Calculated properties

Within r2SCAN+rVV10 and r2SCAN, MgGaAlTe2Se2 (space group P1, #1) (remark: signs depend on the cell's orientation) is found to have a d11 of -0.8 pC/N, a d12 of 1.0 pC/N, a d13 of -0.7 pC/N, a d14 of 3.6 pC/N, a d15 of 0.6 pC/N and a d16 of -0.6 pC/N. Within r2SCAN meta-GGA, Lu3AlO6 (space group Cmc21) (remark: signs depend on the cell's orientation) is found to have a d15 of 6.6 pC/N, a d24 of 3.5 pC/N, a d31 of -0.3 pC/N, a d32 of -1.9 pC/N and a d33 of 1.9 pC/N. chalcopyrite magnesium germanium arsenide was studied in r2SCAN meta-GGA (remark: signs depend on the cell's orientation), where its d14 equals 1.4 pC/N and its d36 equals 1.8 pC/N. Within r2SCAN meta-GGA, Li2TaNbO6 (space group P4mm) (remark: signs depend on the cell's orientation) is found to have a d15 of 32.5 pC/N, a d31 of -4.2 pC/N and a d33 of 22.8 pC/N. AgZn2GaS4 (space group I-42m, #121) was studied in r2SCAN meta-GGA (remark: signs depend on the cell's orientation), where its d14 equals -4.3 pC/N and its d36 equals -2.2 pC/N. NaI3O8 (space group P-4) was studied in r2SCAN meta-GGA (remark: signs depend on the cell's orientation), where its d14 equals -69.4 pC/N, its d15 equals -26.8 pC/N, its d31 equals -18.6 pC/N and its d36 equals -22.5 pC/N. niocalite (Ca7NbSi4O17F) was studied in r2SCAN meta-GGA (remark: signs depend on the cell's orientation), where its d31 equals 0.4 pC/N, its d32 equals -1.4 pC/N, its d33 equals 2.2 pC/N and its d35 equals -0.3 pC/N. Within r2SCAN+rVV10 and r2SCAN, In2Te5(I) (space group Cc) (remark: signs depend on the cell's orientation) is found to have a d31 of -0.5 pC/N, a d32 of -0.5 pC/N, a d33 of 1.8 pC/N and a d35 of -9.2 pC/N.